Calculated properties

The 12 In atoms in amorphous In-Ga-O with In:Ga = 1:5 (pristine, quenched model 8) was studied in LAK on r²SCAN geometries (remark: such values missed their lab check, which had only other elements; a learned potential made the glass), where its site-averaged absolute value of C_Q for ¹¹⁵In (all In sites) equals 220 MHz, its magnitude of the ¹¹⁵In quadrupole coupling constant C_Q averaged over the 5 atoms with 5 O nearest neighbors equals 224 MHz and its magnitude of the ¹¹⁵In quadrupole coupling constant C_Q averaged over the 6 atoms with 6 O nearest neighbors equals 215 MHz.
Within DD-r²SCAN + one-dimensional multiphonon theory with HSE06 coupling, N on C's site next to O on C's site in 4H-SiC (P63mc) (on the hexagonal site of C and the quasi-cubic site of C, net spin 0 μB at charge +1 and 1 μB at charge 0, in a metastable form at charge +1) (remark: one charge is never the lowest (negative U); the carrier changes its orbital on the way; from an extrapolated curve; other routes probably dominate; such values missed their lab check badly, and real capture can be far faster) is found to have an electron-capture cross section of the +1 charge state at 300 K, direct multiphonon process of 4.6e-14 cm².